Simulation summary

Within PBE0-D3(BJ) on r²SCAN+rVV10 geometries, the reaction Si-O + H2O → Si-OH + H-O of one molecule with one Si-O bond in vitreous Na2Si2O5 (one representative 1.58 Å bond forming angles of 92°, 108° and 132° at O, with 4 O ligands on the attacked Si and 1 Si and 3 Na on the leaving O) (remark: a learned potential made the glass; the attacked bond doesn't fully break) is found to have a theoretical gap of the cell at Γ (at the transition state) of 6.11 eV and a theoretical gap of the cell at Γ (in the product) of 6.10 eV.
a free-standing (100) slab of monoclinic (P21/c) HfO2 with 6 cation layers (after replacement of 2 O with 2 NH per 27 Å² on each of the two surfaces) was studied in r²SCAN+rVV10 (remark: not checked against measurements), where its surface stress along the cell's 5.18 Å edge (positive if tensile) equals -0.75 N/m, its surface stress perpendicular to the cell's 5.18 Å edge (positive if tensile) equals -1.59 N/m and its magnitude of the shear surface stress along the cell's 5.18 Å edge equals 0.00 N/m.
The reaction Cl* + H2 → H* + HCl on Cu(100), with half a layer of Cl in fourfold hollows (c(2×2)) (surface cell area 1.01 nm²) was studied in optB88-vdW//r²SCAN+rVV10 (remark: r2SCAN+rVV10 missed its lab check on barriers), where its activation barrier (from the adsorbed state) equals 1.43 eV and its transition-state energy (relative to the separated reactants) equals 1.36 eV.
Within r²SCAN+rVV10, the reaction Si-O + HF → Si-F + H-O of one molecule with one Si-O bond in borosilicate glass with four B to 15 Si (modelled as Si30B8O72) (at one 1.62 Å bond picked for a low transition state, with the attacked Si bonded to 4 O, and the leaving O to 2 Si at an angle of 130° to the bond, in the product) (remark: the glass is a bond-switching model; the attacked bond doesn't fully break) is found to have a Bader charge of the attacked Si of 3.28 e, a Bader charge of the leaving O of -1.55 e, a Bader charge of the molecule's F of -0.87 e and a Bader charge of the transferred H of 0.69 e.
the gas-phase reaction SnCl3(OtBu) → SnCl2(OtBu) + Cl was studied in a collision-limit estimate on r²SCAN-D4//PBE0-D3(BJ) (remark: not checked against measurements), where its log10 of an upper bound on the high-pressure rate constant in s⁻¹ (200 °C) equals -20.6, its log10 of an upper bound on the high-pressure rate constant in s⁻¹ (300 °C) equals -14.0 and its log10 of an upper bound on the high-pressure rate constant in s⁻¹ (400 °C) equals -9.4.
Within ωB97M-V//PBE0-D3(BJ), the gas-phase reaction Al(N(CH3)2)2Cp → AlH(N(CH3)2)Cp + CH3NCH2 (remark: not checked against measurements) is found to have a reaction enthalpy at 298 K of 148.8 kJ/mol.
Within ωB97X-D3(BJ), the transition state of the gas-phase protolysis ZrF4 + HCl → ZrClF3 + HF (singlet path) is found to have a Zr-F distance (breaking bond) of 2.11 Å, a Zr-F Mayer bond order (breaking bond) of 0.49, a H-Cl distance (breaking bond) of 1.50 Å, a H-Cl Mayer bond order (breaking bond) of 0.55, a Zr-Cl distance (forming bond) of 2.65 Å and a Zr-Cl Mayer bond order (forming bond) of 0.51.
the reaction Ti(cyclo[CCHCHCHCH])Cl3* → TiCl3* + cyclo[CCHCHCHCH]* on Si-terminated TiSi(210) (axes b < c < a) was studied in optB88-vdW//rev-vdW-DF2 (remark: this method puts whole depositions too far uphill; a bond is so stretched that an adsorbate may be little more than its pieces), where its reaction energy (each species adsorbed separately) equals -0.07 eV.
Within r²SCAN-D4//ωB97X-D3(BJ), the gas-phase dissociative ionization e⁻ + AlH(OtBu) → Al(OtBu)⁺ + H + 2 e⁻ (remark: not checked against measurements) is found to have a thermochemical threshold energy at 0 K of 9.90 eV.
The band of the antisymmetric Si-O stretch of O bonded to two Si (mixed with the Si-O stretch of OH bonded to Si; the lower in wavenumber of 2 such; one mode per cell) at the reacting site after the step O-H* + O-SiMe2(NMe2)* → (O)2SiMe2* + HNMe2 (earlier: SiMe2(NMe2)2 binds at O-H and loses NMe2 as HNMe2) on amorphous SiO2 with 4.1 OH per nm² (1.5 nm² cell) was studied in GGA-PBEsol (remark: one small patch, and a learned potential made the glass; the product may have lower forms), where its mean length of the stretching bonds equals 1.662 Å.
Within CCSD(T)//ωB97X-D3(BJ), gaseous RuBr2(CO) (name: dibromo(carbonyl)ruthenium) (remark: not checked against measurements) is found to have a vertical ionization energy of 9.15 eV, a vertical electron affinity of 3.19 eV, an adiabatic electron affinity of 3.36 eV and an anion vertical detachment energy of 3.43 eV.
Within r²SCAN, B at a vacancy trap on the Al sublattice of cubic RuAl (space group #221) (B coordination: 8 Ru + 6 Al) (remark: rough, from a coarse k-mesh) is found to have a relaxation volume of -6.6 Å³.